Computed values

crystal, case, method, remark, defect level (+4/+3) measured from the valence band edge of monoclinic HfO2 [eV]
O vacancy decorated with 2 H atoms near the (001) interface of monoclinic HfO2 on amorphous SiO2, 5.9 Å from interface 1 in m-HfO2, TASK, one site in one model; a metastable level in HSE06; the passivant doesn't stay bonded at the defect; the same calculation in HSE06 missed its lab check, 3.15